First-principles data

At the r2SCAN+rVV10 level, monoclinic SnK₂Cl₆ shows a distance to the next valence band of 0.00 eV.

According to r2SCAN+rVV10, C₈H₁₂N₂O₆ (space group P2₁/c, no. 14) has a distance to the next valence band of 0.00 eV.

At the r2SCAN meta-GGA level, Li5NbO5 (space group C2/m) shows a distance to the next valence band of 0.08 eV.

According to r2SCAN+rVV10, YPrCl₃ (space group C2/m, no. 12) has a distance to the next valence band of 0.15 eV.

According to r2SCAN+rVV10, As₂Se₃ (space group P-3m1, no. 164) has a distance to the next valence band of 0.27 eV.

At the r2SCAN meta-GGA level, TmBa₂O₃F (space group P4/nmm, no. 129) shows a distance to the next valence band of 0.00 eV.

At the r2SCAN+rVV10 level, C₁₃H₁₂AgN₃S₂ (space group P-1, no. 2) shows a distance to the next valence band of 0.01 eV.

According to r2SCAN+rVV10, C₈H₁₀N₄OS₂ (space group P2₁, no. 4) has a distance to the next valence band of 0.00 eV.